First-principles data

Crystal & Space group & System & Method & VBM depth below vacuum [eV] \\
\hline
monoclinic ordered In$_{0.5}$Ga$_{0.5}$P$_{0.25}$As$_{0.75}$ & Cm & (010) face, 4.1 Å thick & PBEsol & 5.3 \\
Cu2InAlO4 & P-3m1 & (11-20) surface, 7.8 Å film & PBE & 4.6 \\
monoclinic ordered Hf$_{0.75}$Zr$_{0.25}$S$_{0.25}$Se$_{1.75}$ & Cm & 2D sheet, 2 monolayers & PBE & 5.7 \\
B1 LiCl & - & (110) face, 14.3 Å thick & TPSS & 6.8 \\